Simulation summary

With DFT (r2SCAN), we obtain for orthorhombic ScYBa2O5 (Cmc21) a C44 of 52.2 GPa, a C55 of 29.8 GPa and a C66 of 57.9 GPa.
Calculations on orthorhombic RhCrV6 (Cmmm) with DFT (r2SCAN) yield a C11 of 338 GPa, a C12 of 95.8 GPa, a C13 of 94.8 GPa, a C22 of 263 GPa, a C23 of 181 GPa and a C33 of 270 GPa.